Task: estimate the PBE+D3(BJ) result for FeNbS4 (P-6m2).
Answer: cell length a 3.231 Å, lattice constant c 11.38 Å, density 4.469 g/cm³ and mean nearest-neighbor separation 2.369 Å